DFT results

* Ag8In3 in C2/m, (100) surface, 9.0 Å film: OFR2 (remark: doubtful) density of states within about 0.2 eV of the Fermi level 0.419 states/eV per atom
* MgSc5Pt4 in P4/mmm, (101) surface, 9.8 Å film: HSE06 density of states within about 0.2 eV of the Fermi level 0.551 states/eV per atom
* Au₃In₄Sn₂ in I-4m2, No. 119: HSEsol (remark: doubtful) density of states within about 0.2 eV of the Fermi level 0.282 states/eV per atom
* TaCoCuAl in P4mm, (110) surface, 6.0 Å film: r2SCAN density of states within about 0.2 eV of the Fermi level 0.684 states/eV per atom
* AuCu₃In (0 0 1) in Imma, No. 74, 12.7 Å film: r2SCAN density of states within about 0.2 eV of the Fermi level 0.276 states/eV per atom
* TaPt₂S₃Se₃ in Cm, No. 8, sheet, 2 layers: HISS density of states within about 0.2 eV of the Fermi level 0.273 states/eV per atom
* MoAl (0 0 1) in Fd-3m, No. 227, 4.6 Å film: r2SCAN+SOC density of states within about 0.2 eV of the Fermi level 0.924 states/eV per atom
* Ca₄Pd₂N in I4/mmm, No. 139: PBEsol density of states within about 0.2 eV of the Fermi level 0.499 states/eV per atom, shear modulus (Hill average) 20.44 GPa, Young's modulus (Hill average) 54.25 GPa, elastic constant C11 100.3 GPa, elastic constant C12 19.15 GPa, elastic constant C13 36.57 GPa
* LaAuZn₂Si in Imm2, No. 44: HSE06 density of states within about 0.2 eV of the Fermi level 0.290 states/eV per atom
* ZrTiSn in I4/mmm, (100) surface, 4.0 Å film: PBEsol density of states within about 0.2 eV of the Fermi level 1.649 states/eV per atom, spin polarisation near the Fermi level 12.64 %
* Co₂N (1 0 0) in Pnnm, No. 58, 10.6 Å film: r2SCAN (remark: doubtful: the average over energy may be far from the value at the Fermi level itself, and can even change the other way) density of states within about 0.2 eV of the Fermi level 0.850 states/eV per atom
* NbF4 in I4/mmm: LDA (remark: doubtful: the average over energy may be far from the value at the Fermi level itself, and can even change the other way) density of states within about 0.2 eV of the Fermi level 0.669 states/eV per atom
* BaPdZnSb₂ (1 1 0) in P4/nmm, No. 129, 9.5 Å film: HSE06 density of states within about 0.2 eV of the Fermi level 0.273 states/eV per atom
* CaPtPdIn in F-43m, (110) surface, 4.7 Å film: rev-vdW-DF2 (remark: doubtful) density of states within about 0.2 eV of the Fermi level 0.332 states/eV per atom
* LaRhCuZn (11-20) in R3m, No. 160, 4.3 Å film: MS-PBEl (remark: doubtful) density of states within about 0.2 eV of the Fermi level 0.602 states/eV per atom
* Ba₃Ag₂Sn₂ in C2/m, No. 12: AM05 density of states within about 0.2 eV of the Fermi level 0.599 states/eV per atom
* PdNi₄Cu₄ (0 0 1) in I4/mmm, No. 139, 3.5 Å film: HSE06 (remark: doubtful) density of states within about 0.2 eV of the Fermi level 0.200 states/eV per atom, spin polarisation near the Fermi level 1.76 %
* Hf6GaSb2 in P-62m: r2SCAN-L density of states within about 0.2 eV of the Fermi level 0.327 states/eV per atom
* MgAgZn₂ (1 0 0) in I-4m2, No. 119, 6.1 Å film: HSE06 density of states within about 0.2 eV of the Fermi level 0.326 states/eV per atom
* YCo₄Sn₂Ge₄ (0 0 1) in I-42m, No. 121, 4.2 Å film: HSE06 density of states within about 0.2 eV of the Fermi level 0.467 states/eV per atom
* Fe2Pt3 in Fdd2: LDA density of states within about 0.2 eV of the Fermi level 0.841 states/eV per atom, spin polarisation near the Fermi level -58.24 %, largest spin moment on one atom 2.988 μB
* Sc₅SiTe₄ (1 0 0) in I4/m, No. 87, 9.1 Å film: PBEsol density of states within about 0.2 eV of the Fermi level 0.612 states/eV per atom
* HfVSe₄ in P2₁/m, No. 11, sheet, 1 layer: r2SCAN+D3(BJ) density of states within about 0.2 eV of the Fermi level 0.330 states/eV per atom, spin polarisation near the Fermi level 68.55 %, largest spin moment on one atom 1.369 μB
* HfTa₂Se₆ in C2/m, No. 12: r2SCAN+D3(BJ) density of states within about 0.2 eV of the Fermi level 0.482 states/eV per atom
* UCuSb2 in P4/nmm: r2SCAN density of states within about 0.2 eV of the Fermi level 0.876 states/eV per atom, spin polarisation near the Fermi level 81.81 %, largest spin moment on one atom 2.461 μB
* AuInSb (11-20) in P3m1, No. 156, 12.2 Å film: LDA density of states within about 0.2 eV of the Fermi level 0.467 states/eV per atom
* Mg₂NiAg in P4/mmm, No. 123: LDA density of states within about 0.2 eV of the Fermi level 0.456 states/eV per atom, mean Fermi velocity 6.464 10⁵ m/s
* Zr₂AuAg (1 1 0) in P4mm, No. 99, 9.8 Å film: BEEF-vdW density of states within about 0.2 eV of the Fermi level 0.805 states/eV per atom
* Fe (0001) in R-3m, No. 166, 3.9 Å film: AM05 density of states within about 0.2 eV of the Fermi level 1.931 states/eV per atom
* YScSb₂ (11-20) in P-3m1, No. 164, 12.6 Å film: HSEsol density of states within about 0.2 eV of the Fermi level 0.092 states/eV per atom
* ZrTi3Ge2 in I4mm, (100) surface, 5.6 Å film: HSE06 density of states within about 0.2 eV of the Fermi level 0.768 states/eV per atom
* Hf₂NbWC₄ (0 1 0) in C2/m, No. 12, 6.3 Å film: r2SCAN density of states within about 0.2 eV of the Fermi level 0.415 states/eV per atom